Simulation summary

- Pd₂Mg₂Ac (I4/mmm, no. 139), (103) slab: RPBE RPBE adsorption energy of CO -0.74 eV